DFT results

formula  symmetry  theory  theoretical HOMO-LUMO energy gap ΔE_HL [eV]
HfZr3Se8  R-3m  SOGGA  0.166